[r2SCAN+rVV10] LiCa₂AsSe in P6₃/mmc, #194: ρ = 3.53 g/cm^3, ΔE vs. competing phases = 26 meV per atom, cohesive energy per atom = 4.01 eV per atom
[r2SCAN+rVV10] Bi₄Ta₃IO₁₆ in P1, #1: ρ = 8.79 g/cm^3, ΔE vs. competing phases = 44 meV per atom, cohesive energy per atom = 5.45 eV per atom